Calculated properties

Formula; Symmetry; Functional; c13 [GPa]; c33 [GPa]; c44 [GPa]
Zn2CdMgO4; P3m1; GGA-PBEsol; 100.8; 192.9; 24.17